Calculated properties

Within r2SCAN, Ru substituting for Ni at the (111) twin boundary in MnP-type NiSi (substituting on the most compressed Ni site, one solute atom per 1.14 nm²) (remark: not checked against measurements) is found to have a solute binding energy relative to a substitutional site in bulk NiSi, negative if bound of 0.17 eV.